{"formula": "CH3CH2OH(ad) → CH3CH2O(ad) + H(ad) on Cp/Rh(111) (Cp precoverage 1.9 × 10¹⁴ cm⁻²)", "case": "A = 1.57 nm²", "xc": "harmonic transition-state theory on r²SCAN+rVV10//rev-vdW-DF2", "remark": "the same calculation in rev-vdW-DF2 missed its lab check on clean surfaces' barriers; any barrier to entering the layer is left out; the slab's lower magnetic state isn't used", "log10 of the unblocked reaction probability per gas-surface encounter at 300 °C (no blocking by the layer)": -1.4}
{"formula": "monoclinic HfO2", "case": "complex formed by Hf-site Al and an interstitial Cu atom, charge state +2", "xc": "DFT (r2SCAN)", "remark": "such values missed their lab check", "initial-state O 1s core-level binding-energy shift relative to the perfect crystal (single atom 2.8 Å from the defect center, highest value among 3 inequivalent sites at that distance) [eV]": 1.78, "O 1s binding energy shift from the defect-free crystal in the initial-state approximation, for one atom 2.9 Å from the defect centre (lower value of 2 site types at this distance) [eV]": 0.20, "initial-state O 1s core-level binding energy shift relative to the pristine crystal for an atom 2.9 Å from the defect center (higher value of 2 inequivalent site types at that distance) [eV]": 1.72, "O 1s XPS binding energy shift from the pristine host (initial-state approximation, one atom 3.7 Å away from the defect center) [eV]": 0.48, "O 1s XPS binding energy shift from the pristine host (initial-state approximation, one atom 5.5 Å away from the defect center) [eV]": 0.55}
{"formula": "gaseous HfCl3(NCMe)", "case": "name: (acetonitrile)trichlorohafnium", "xc": "ωB97M-V//ωB97X-D3(BJ)", "remark": "not checked against measurements", "adiabatic electron affinity EA_ad [eV]": 2.70}
{"formula": "surface reaction AlH(CH3)2(a) → AlH(CH3)(a) + CH3(a) on Al-terminated Al3Ta(110) with Ta preadsorbed at 17.9 atoms nm⁻²", "case": "A = 1.4 nm²", "xc": "r²SCAN+rVV10//rev-vdW-DF2", "remark": "the same calculation in rev-vdW-DF2 missed its lab check on clean surfaces' barriers; an adsorbed state may be short-lived; the barrier may be too high, as the path starts above the reactants' lowest state; further bonds break past the saddle", "transition-state energy relative to the separately adsorbed products [eV]": 0.98}
{"formula": "homogeneous gas-phase protolytic reaction between WO(CH3O)3Cl and CH3OH producing WO(CH3O)4 and HCl", "xc": "PW6B95-D3(BJ)//ωB97X-D3(BJ)", "remark": "the same calculation in ωB97M-V missed its lab check on transition metals' reaction enthalpies", "enthalpy of reaction at 298 K [kJ/mol]": 25.0}
{"formula": "an intermediate of the gas-phase ligand exchange ReF6 + TiCl4 → ReClF5 + TiCl3F", "case": "doublet, with both the old and the new bonds", "xc": "ωB97X-D3(BJ)", "d(Re–F) for the bond broken by the reaction [Å]": 2.05, "Mayer bond index of the Re-F bond that the reaction cleaves": 0.48, "d(Ti–Cl) for the bond broken by the reaction [Å]": 2.38, "Mayer bond index of the Ti-Cl bond that the reaction cleaves": 0.66, "d(Re–Cl) for the bond formed by the reaction [Å]": 2.50, "Mayer bond order of the Re–Cl bond formed in the reaction": 0.60}
{"formula": "bare Mo(110)", "case": "C atom (bonded to 3 C and O) of intact adsorbed tBuOH, coverage 0.89 per nm²", "xc": "r²SCAN on r²SCAN+rVV10 geometries", "Bader charge on C in the ground state [e]": 0.37, "Bader charge on core-ionised C, counting the hole's positive charge [e]": -0.66, "gain in QTAIM electron population of the adsorbate due to the core hole (exaggerates the charge transfer)": 0.56}
{"formula": "Ta", "sg": "No. 136", "case": "C interstitial migration", "xc": "PBEsol on rescaled r²SCAN geometries", "remark": "the same calculation in r2SCAN missed its lab check on diffusivities", "migration energy for three-dimensional diffusion excluding zero-point energy [eV]": 1.06, "3D diffusion barrier with r2SCAN zero-point correction [eV]": 1.04}